Simulation summary

At the DFT (r2SCAN) level, monoclinic calcium rhodium tantalum oxide Ca₂RhTaO₆ (space group No. 14) shows an electron effective mass at 7° from the normal to the ab plane of 0.55 m₀, an electron mass parallel to the b-axis of 0.80 m₀ and an effective mass of electrons at an angle of 7° to the crystallographic a axis of 0.81 m₀.
At the DFT (r2SCAN) level, trigonal magnesium platinum iridium oxide MgPtIrO₆ (space group No. 163) shows a mn* parallel to the (001) plane of 6.8 m₀ and an electron effective mass along [001] of 5.6 m₀.
At the r²SCAN+U level, orthorhombic Fe₄O₃F₅ (space group No. 63) shows an electron effective mass along [001] of 8.5 m₀ and an a-axis electron effective mass of 43 m₀.
According to r²SCAN+rVV10, monoclinic rubidium strontium zirconium selenide Rb₂SrZrSe₄ (space group No. 10) has an electron mass parallel to the b-axis of 0.29 m₀, a [101]-direction electron mass of 1.3 m₀ and an electron m* at 4° relative to [101̄] of 5.6 m₀.
According to r²SCAN+rVV10, monoclinic C₁₁H₁₃NO₂ (space group No. 5) has an a-axis electron effective mass of 2.2 m₀ and an electron mass parallel to the b-axis of 7.5 m₀.
At the r²SCAN+rVV10 level, Li2YNpCl8 (space group P2/m) shows an electron m* at 19° relative to [101] of 15 m₀ and an electron m* at 17° relative to [101̄] of 47 m₀.
At the DFT (r2SCAN) level, monoclinic Rb₃CmO₄ (space group No. 13) shows an electron m* at 12° relative to [101] of 2.7 m₀, an electron mass parallel to the b-axis of 4.5 m₀ and an electron m* at 8° relative to [101̄] of 7.2 m₀.
At the r²SCAN+U level, monoclinic silver nickel fluoride AgNiF₆ (space group No. 14) shows an electron mass parallel to the b-axis of 3.0 m₀ and an a-axis electron effective mass of 9.5 m₀.